ZrV2C2 (Immm), on the lattice of TiV2C2 | r2SCAN+SOC | electronic DOS in a window of about ±0.2 eV centered on the Fermi energy: 0.363 states/eV per atom
Ca-Ir-Al compound CaIr₂Al₃ (P4/mmm) | DFT-PBEsol | electronic DOS in a window of about ±0.2 eV centered on the Fermi energy: 0.264 states/eV per atom | modulus of rigidity (Hill average): 83.67 GPa | Young's modulus (Voigt–Reuss–Hill average): 205.4 GPa | elastic modulus C11: 269.6 GPa | elastic modulus C12: 60.87 GPa | elastic modulus C13: 79.48 GPa
Zr-Nb-Ir compound Zr₃Nb₃Ir₂ (Pmm2) | OFR2 | electronic DOS in a window of about ±0.2 eV centered on the Fermi energy: 0.852 states/eV per atom
LiMoOsAl (F-43m), +1.2% biaxial strain in the (001) plane | DFT (LDA) | electronic DOS in a window of about ±0.2 eV centered on the Fermi energy: 0.131 states/eV per atom | strain energy per atom: 3.255 meV atom⁻¹ | direction-averaged in-plane stress σip (positive for tension): 3.258 GPa